First-principles data

[r2SCAN] Ba2MgCrO6 (Fm-3m): frequency of the lowest Γ-point optical mode (negative values denote imaginary frequencies) = 130.0 cm-1